SnO2 glass, reaction Sn-O + HCl → Sn-Cl + H-O of one molecule with one Sn-O bond, product, from one representative scissile bond (2.22 Å) with the attacked Sn centre bound to 7 O and the leaving-group O bound to 3 Sn at 113° and 139° to the scissile bond; r2SCAN+rVV10 (remark: a learned potential made the glass; other bonds change too; the molecule falls apart with no barrier; the attacked bond doesn't fully break); net atomic charge on the attacked Sn (Bader) 2.58 e; atoms-in-molecules (AIM) net charge of the leaving oxygen -1.30 e; q_Bader(Cl of the molecule) -0.65 e; atoms-in-molecules (AIM) net charge of the transferred hydrogen 0.62 e
ZnSnO3 glass, reaction Sn-O + H2 → Sn-H + H-O of one molecule with one Sn-O bond, at one 1.96 Å bond picked for a low product, with the attacked Sn bonded to 5 O, and the leaving O to 1 Sn and 2 Zn at angles of 110° and 112° to the bond, at the transition state; r2SCAN+rVV10 (remark: a learned potential made the glass; other bonds change too; reducing the cations instead may be far more favourable; the attacked bond doesn't fully break); net atomic charge on the attacked Sn (Bader) 2.48 e; atoms-in-molecules (AIM) net charge of the leaving oxygen -1.27 e; net Bader charge on the reacting molecule's attacking H -0.06 e; atoms-in-molecules (AIM) net charge of the transferred hydrogen 0.06 e